According to r2SCAN meta-GGA, Sr2ZnIn2 (No. 12) has an average DOS within approximately ±0.4 eV of the Fermi level of 0.620 states/eV per atom.
According to DFT (PBEsol), the point defect V_{In}^0 (site 2 of 3) in CoIn6 (No. 123) (simulation box of 28 atoms) has an average DOS within approximately ±0.4 eV of the Fermi level of 0.616 states/eV per atom.
At the r2SCAN meta-GGA level, the (110) surface of ZrPtCuAl (No. 216) (4.5 Å thick) shows an E_surf of 1.7 J m-2.
According to r2SCAN meta-GGA, a neutral H interstitial in SrRuCoO6 (P312) (27-atom cell) has a total spin moment ms of the cell of 4 Bohr magnetons and a max. atomic spin moment ms of 1.355 Bohr magnetons.
According to DFT (PBEsol), the (11-20) surface of LaYSeS (No. 160) (8.0 Å thick) has an average DOS within approximately ±0.2 eV of the Fermi level of 0.650 states/eV per atom.
At the MACE-MPA-0 (machine-learned potential) level, the (100) surface of CsK2OsO4 (I-4m2) (16.0 Å film) shows an E_surf of 0.3 J m-2.
At the DFT-LDA level, a (101) film of BaPt4Al4 (about 8 Å thick (on the ordered crystal's own axes), with In for the outermost Al) shows a workfunction of 4.5 eV.
At the DFT-LDA level, the (110) surface of TaWSi4 (No. 123) (11.4 Å thick) shows a workfunction of 4.5 eV.